Computed values

polar orthorhombic (Pca21) Hf0.5Zr0.5O2 with Ce on 12.5% of the cation sites, (111) film at +2% biaxial strain, one quasi-random Hf14Zr14Ce4O64 cell, uniform polarization reversal through the tetragonal structure | LDA (remark: the same calculation in r2SCAN+rVV10 missed its lab check; real films switch at far lower fields) | forward intrinsic coercive field (maximum-slope estimate from the switching path) 8.0 MV/cm | backward-switching intrinsic Ec, from the steepest gradient of the energy–polarization path 7.1 MV/cm
gaseous HfCpMe2, name: (cyclopentadienyl)dimethylhafnium | binary-encounter-Bethe (BEB) theory on G0W0 levels//ωB97X-D3(BJ) (remark: not checked against measurements) | electron-impact ionisation rate coefficient for Maxwellian electrons at kT = 2 eV 1.8e-15 m³/s | electron-impact ionisation rate coefficient for Maxwellian electrons at kT = 3 eV 9.6e-15 m³/s | electron-impact ionisation rate coefficient for Maxwellian electrons at kT = 5 eV 4.7e-14 m³/s | electron-impact ionisation rate coefficient for Maxwellian electrons at kT = 10 eV 2e-13 m³/s
methylated silica glass (SiCOH) with equal numbers of methyl groups and Si atoms (simulation cell Si22C22O33H66), reaction Si-O + CH3OH → Si-OCH3 + H-O of one molecule with one Si-O bond, at one 1.63 Å bond picked for a low transition state, with the attacked Si bonded to 3 O and 1 C, and the leaving O to 2 Si at an angle of 132° to the bond | r²SCAN on r²SCAN+rVV10 geometries (remark: the same calculation in r2SCAN+rVV10 missed its lab check on reaction energies; the glass is a bond-switching model) | E(product) − E(empty glass) − E(free molecule) 0.36 eV
titanium aluminum nitride TiAlN2 (space group No. 141), Cl at a vacancy trap on the Ti sublattice, Cl next to 6 N and 3 Ti and 1 Al, one Al atom moved from its own site to a site of Ti, including the vacancy's formation, Cl taken from HCl with release of H2, removed Ti referred to the pure element | r²SCAN (remark: not checked against measurements) | E_sol (no ZPE) 8.99 eV | ZPE-corrected solution energy 9.01 eV